Computed values

We ran HSE06 hybrid DFT on orthorhombic CN (Pnnm, #58) (+1% uniaxial strain along [010], other dimensions held) and found that its calculated band gap is 5.3 eV. When rhombohedral SrCu (R-3m, #166) (-1% uniaxial strain along [0001]) is calculated with HSE06 hybrid DFT, the calculated band gap is 0.0 eV. When cubic V7Pt (Im-3m, #229) is calculated with HSE06 hybrid DFT, the calculated band gap is 0.0 eV. We ran r2SCAN meta-GGA on tetragonal PbSe2 (I4/mcm, #140) (remark: doubtful: the gap is so narrow that the bands may be crossed or inverted) and found that its calculated band gap is 0.1 eV.